Calculated properties

## amorphous In-Ga oxide (In:Ga = 1:5), H atom (of a hydroxyl; nearest O at 1.040 and 1.42 Å; its O has Ga at 1.87 Å (which has 5 O), In at 2.19 Å (6 O)) at interstitial H (charge +1; as a hydroxyl; nearest metals Ga at 2.3 Å, Ga at 2.5 Å, In at 2.5 Å, Ga at 2.6 Å and Ga at 3.0 Å)
r2SCAN meta-GGA results
remark: such values missed their lab check, which had only other elements; a learned potential made the glass
quadrupole coupling C_Q of ²H: 0.117 MHz
field-gradient asymmetry η: 0.08

## second transition state in the aqueous cleavage of the Si-H bond of SiF3-H by HF with H3O⁺, 3 further explicit waters, etchant at 1 mol/L, its parts already together, associative path; at this point: Si-H breaks and H transfer
ωB97M-V/SMD//B3LYP-D4 results
Si-H Wiberg bond order (bond to the leaving group): 0.37
intrinsic atomic orbital charge on the central Si: 1.94 e
intrinsic atomic orbital charge on the leaving H: -0.22 e

## zinc-blende GaAs in F-43m, Ga–Li complex (Ga_As–Liᵢ), in its lowest form at each charge
DD-r2SCAN results
remark: the spin is unsure
transition level above valence band (+1/0): 0.09 eV
pressure coefficient of the transition level's height above the valence band (+1/0): -18 meV/GPa
pressure coefficient of the transition level's depth below the conduction band (+1/0): 132 meV/GPa

## an Al dangling bond (backed by three N) with Zn in place of the Al near the interface of Si3N4 on the polar faces of Al0.25Ga0.75N, 0.7 Å into the Al0.25Ga0.75N from interface 1, the metal face, (0001), of Al0.25Ga0.75N against Si3N4
r2SCAN meta-GGA results
remark: one site in one model; one charge is only metastable; the same calculation in HSE06 missed its lab check
transition level above valence band of Al0.25Ga0.75N (0/-1): 3.49 eV

## Al₂O₃/Al₀.₂₅Ga₀.₇₅N(0001), Ga atom (bonded to 3 N at 1.95 to 1.97 Å; 1.9 Å from the defect's centre; 3.5 Å into the Al0.25Ga0.75N from the interface at the Ga face (0001) of Al0.25Ga0.75N) at an N vacancy (charge +1; 4.0 Å into the Al0.25Ga0.75N from the interface at the Ga face (0001) of Al0.25Ga0.75N) in a stack
PBEsol ΔSCF on HSE06 geometries results
remark: atoms' shifts narrowly missed their lab check; one small model of the interface; the glass has partly ordered
core-level Ga 2p binding-energy shift (relative to the same atom without the defect): 0.38 eV
initial-state part of the Ga 2p shift (relative to the same atom without the defect): 0.80 eV
final-state (screening) part of the Ga 2p shift (relative to the same atom without the defect): -0.42 eV

## amorphous oxide with a metal composition of In:Ga:Zn = 1:2:1, O atom (bonded to 2 In and 1 Ga; 2.96 Å from the defect) at an O vacancy with one H 3.9 Å away (charge -1; as H on metal; the missing O was bonded to 1 In, 2 Ga and 1 Zn; the metals nearest to the vacant site are Ga at 1.8 Å, In at 2.0 Å, In at 2.2 Å, Zn at 2.5 Å and In at 3.2 Å)
r2SCAN meta-GGA results
remark: not checked against measurements; a learned potential made the glass; the structure isn't a minimum in HSE06; metals trap two of the electrons, and in HSE06 such forms are almost never as stable as charge +1; without the cell's charged background, about 0.2 eV higher per unit of positive charge; with the core hole its sign may differ
initial-state O 1s binding-energy shift (relative to its element's mean in the defect-free film): -0.21 eV
initial-state O 1s binding-energy shift (relative to the same atom without the defect): 0.18 eV

## hydroxylated m-ZrO₂(-111) slab with 4.5 bridge-bonded OH per nm² of surface, surface O atom (bonded to 2 H and Zr; donating an H bond to I; 1.0 Å above the adsorbate-free surface's top heavy atom) beside reacted HI (split into I (on Zr) and H (on O)), coverage 0.75 per nm²
r2SCAN+rVV10 results
remark: other products may be lower
shortest bond length O-H: 0.97 Å
longest bond length O-H: 0.98 Å
bond length O-Zr: 2.32 Å
hydrogen-bond length from H to its acceptor (donated to I): 2.50 Å

## adsorbed CHNH → adsorbed CNH + adsorbed H on η2-CuAl(001) with Al/Cu termination, lattice axes labelled so that b < c < a
harmonic transition-state theory on rev-vdW-DF2 results
remark: this method missed its lab check on barriers
log10 of the forward rate constant in s⁻¹ (200 °C): -2.8
log10 of the forward rate constant in s⁻¹ (300 °C): 0.0
log10 of the forward rate constant in s⁻¹ (400 °C): 2.0
log10 of the backward rate constant in s⁻¹ (300 °C, per site at unit coverages): 8.9

## transition state for F diffusion into Rh(110), 1.6 F atoms/nm², between its most stable site on the surface and that up to 2.15 Å deep
rev-vdW-DF2 results
remark: the saddle leads to a state with a displaced host atom
vibrational frequency of F in the fixed host (lower of two modes across the path): 173 cm⁻¹
vibrational frequency of F in the fixed host (higher of two modes across the path): 207 cm⁻¹

## amorphous oxide with a metal composition of In:Ga:Zn = 3:1:2, Ga atom (bonded to 4 O; 3.57 Å from the defect) at an O vacancy holding one H (charge -1; as H on metal; the missing O was bonded to 1 In and 3 Zn; nearest metals Zn at 1.7 Å, Zn at 1.9 Å, In at 2.0 Å, Zn at 2.1 Å and Zn at 3.3 Å)
r2SCAN meta-GGA results
remark: not checked against measurements; a learned potential made the glass; it may ionize in a larger cell; metals trap two of the electrons, and in HSE06 such forms are almost never as stable as charge +1; without the cell's charged background, about 0.2 eV higher per unit of positive charge; with the core hole its sign may differ
initial-state Ga 1s binding-energy shift (relative to its element's mean in the defect-free film): -0.29 eV
initial-state Ga 1s binding-energy shift (relative to the same atom without the defect): 0.01 eV

## reaction RuCl₂(CO)₃* + Si* → RuCl(CO)₃* + SiCl* on Ru(0001) precovered with 12.6 Si per nm², 1.59 nm² cell
r2SCAN+rVV10//rev-vdW-DF2 results
remark: the same calculation in rev-vdW-DF2 missed its lab check on clean surfaces' barriers; the surface itself rearranges; an adsorbed state may be short-lived; it may split as it lands; the layer has a lower arrangement that the search missed; the barrier may be far too high, as the path may not begin at the reactant's lowest pose; the search may have missed a lower arrangement of the layer
activation barrier from the separately adsorbed reactants: 1.21 eV

## amorphous-phase Ga₂O₃, Ga atom (bonded to 4 O; 3.14 Å from the defect) at an O vacancy (charge +2; the missing O was bonded to 3 Ga; nearest metals Ga at 2.0 Å, Ga at 2.2 Å, Ga at 2.6 Å, Ga at 3.1 Å and Ga at 3.4 Å)
LAK on r2SCAN geometries results
remark: such values missed their lab check; a learned potential made the glass
quadrupole coupling C_Q of ⁷¹Ga: 12.4 MHz